DFT results

formula  symmetry  case  functional  frequency at which the normalised accumulated lattice thermal conductivity for 100 nm crystallites reaches 50% [cm-1]  frequency at which the normalised accumulated lattice thermal conductivity for 100 nm crystallites reaches 90% [cm-1]
SrCaCoP2O8  P-1, #2  at 300 K  r2SCAN+U  58  187
Sr2TbRuO6  P21/c  at 300 K  r²SCAN  68  197
ZnInAsSe  R3m  at 600 K  r2SCAN+rVV10  49  105
Al6Ge5  R-3c, #167  at 300 K  r²SCAN  56  127
CaYAsSe  R3m  at 300 K  r2SCAN+rVV10  92  151
SnCd2SiAs4  I-42m, #121  at 600 K  r2SCAN+rVV10  44  109
Mo2La5O12  P1, #1  at 300 K  r2SCAN+U  63  160
In3AsTe3  Cm, #8  at 300 K  r2SCAN+rVV10  39  64
RhGaF6  R-3, #148  at 300 K  r²SCAN  93  198
ZnKP  P63/mmc, #194  at 300 K  r²SCAN  88  164
Ag3GeSe2S2  C2, #5  at 300 K  r²SCAN  25  65
Ca3P2  C2/m  at 600 K  r2SCAN+rVV10  65  187
Ir2HgS4  Fd-3m, #227  at 600 K  r²SCAN  87  164
Zn2Ti3O8  P4332  at 600 K  r²SCAN  56  115
In2TeSe2  C2/m  at 300 K  r2SCAN+rVV10  41  80
Cr3Mn3O8  C2/m, #12  at 300 K  r2SCAN+U  108  263
WTeSe  C2/m, #12  at 600 K  r2SCAN+rVV10  58  113
AuPS2  Pm, #6  at 300 K  r2SCAN+rVV10  100  223
IrVGe  F-43m, #216  at 600 K  r²SCAN  92  195
NaCdSb  Pnma  at 300 K  r2SCAN+rVV10  35  82
CsBaPS4  Pnma  at 300 K  r2SCAN+rVV10  29  100
rock-salt calcium selenide  -  at 300 K  r2SCAN+rVV10  103  147
Zr3Gd4O12  P-1, #2  at 600 K  r²SCAN  52  217
ZnCu2SiTe3S  Cm, #8  at 600 K  r²SCAN  44  79